Computed values

scalar-relativistic r2SCAN run on an isolated pair of neutral Si and Rb atoms, lowest electronic state found, relative to the separate atoms (remark: not checked against measurements) finished: pair potential V(r) at r = 1.1 Å = 77.24 eV, pair potential V(r) at r = 1.2 Å = 52.67 eV, pair potential V(r) at r = 1.3 Å = 35.78 eV, pair potential V(r) at r = 1.4 Å = 24.35 eV, pair potential V(r) at r = 1.5 Å = 16.65 eV, pair potential V(r) at r = 1.6 Å = 11.45 eV
scalar-relativistic MP2 run on an isolated pair of neutral Mg and Sc atoms, lowest electronic state found, relative to the separate atoms (remark: not checked against measurements) finished: pair potential V(r) at r = 0.15 Å = 9024.5 eV, pair potential V(r) at r = 0.2 Å = 5181.1 eV, pair potential V(r) at r = 0.25 Å = 3248.7 eV, pair potential V(r) at r = 0.3 Å = 2199.7 eV, pair potential V(r) at r = 0.35 Å = 1579.5 eV, pair potential V(r) at r = 0.4 Å = 1133.3 eV
scalar-relativistic ωB97M-V run on an isolated pair of neutral Ru and Xe atoms, lowest electronic state found, relative to the separate atoms (remark: not checked against measurements) finished: pair potential V(r) at r = 2.4 Å = 0.457 eV, pair potential V(r) at r = 2.6 Å = 0.268 eV, pair potential V(r) at r = 2.8 Å = 0.149 eV, pair potential V(r) at r = 3 Å = 0.026 eV, pair potential V(r) at r = 3.25 Å = -0.031 eV
scalar-relativistic PBE0 run on single gas-phase pair of neutral In and Te atoms, lowest-lying state found, measured from the free-atom dissociation limit (remark: not checked against measurements) finished: pair potential V(r) at r = 0.8 Å = 724.9 eV, pair potential V(r) at r = 0.9 Å = 463.3 eV, pair potential V(r) at r = 1 Å = 293.6 eV, pair potential V(r) at r = 1.1 Å = 186.5 eV, pair potential V(r) at r = 1.2 Å = 119.5 eV, pair potential V(r) at r = 1.3 Å = 77.46 eV
scalar-relativistic PBE0 run on single gas-phase pair of neutral Be and Xe atoms, lowest-lying state found, measured from the free-atom dissociation limit (remark: not checked against measurements) finished: pair potential V(r) at r = 0.4 Å = 895.1 eV, pair potential V(r) at r = 0.45 Å = 671.3 eV, pair potential V(r) at r = 0.5 Å = 511.9 eV, pair potential V(r) at r = 0.6 Å = 306.7 eV, pair potential V(r) at r = 0.7 Å = 190.9 eV, pair potential V(r) at r = 0.8 Å = 124.8 eV
scalar-relativistic LDA run on single gas-phase pair of neutral Be and Na atoms, lowest-lying state found, measured from the free-atom dissociation limit (remark: not checked against measurements) finished: pair potential V(r) at r = 0.6 Å = 90.07 eV, pair potential V(r) at r = 0.7 Å = 53.49 eV, pair potential V(r) at r = 0.8 Å = 33.10 eV, pair potential V(r) at r = 0.9 Å = 21.58 eV, pair potential V(r) at r = 1 Å = 14.87 eV, pair potential V(r) at r = 1.1 Å = 10.79 eV
scalar-relativistic r2SCAN run on single gas-phase pair of neutral Co and Os atoms, lowest-lying state found, measured from the free-atom dissociation limit (remark: not checked against measurements) finished: pair potential V(r) at r = 0.35 Å = 7346.4 eV, pair potential V(r) at r = 0.4 Å = 4956.3 eV, pair potential V(r) at r = 0.45 Å = 3458.7 eV, pair potential V(r) at r = 0.5 Å = 2480.2 eV, pair potential V(r) at r = 0.6 Å = 1328.3 eV, pair potential V(r) at r = 0.7 Å = 718.3 eV
scalar-relativistic MP2 run on an isolated pair of neutral Rb and I atoms, lowest electronic state found, relative to the separate atoms (remark: not checked against measurements) finished: pair potential V(r) at r = 2.6 Å = -2.390 eV